Within r2SCAN+rVV10, Mg₃Si₂O₅(OH)₄ (space group P6₃cm) is found to have an avg. Bader charge (Mg) of 1.76 e, an avg. Bader charge (H) of 0.58 e, an avg. Bader charge (Si) of 3.33 e and an avg. Bader charge (O) of -1.59 e.